Calculated properties

Compound & Symmetry & System & Method & Theoretical band gap [eV] \\
\hline
Hf2CN4 & P-3m1 & +2% uniaxial strain along [0001] & HSE06 & 3.49 \\